Simulation summary

a-SiO<sub>2</sub> with an OH site density of 4.1 sites/nm², reaction O-H* + RuCp2 → O-Ru(C5H5)* + CpH (RuCp2 = bis(cyclopentadienyl)ruthenium), 1.45 nm² cell, gas at 10 Pa by transition-state theory on ωB97M-V//r²SCAN+rVV10 (remark: r2SCAN+rVV10 missed its lab check on sticking probabilities; one patch of a glass that a learned potential made; the adsorbed and transition states count from slightly different forms of the surface; the reference surface relaxed to a lower form; the slab has a lower form) → Arrhenius parameter E<sub>a</sub> for the rate constant from the adsorbed state at 250 °C 1.80 eV, log10 of the first-order rate constant for reaction of the adsorbed species, in s⁻¹, at 250 °C -5.4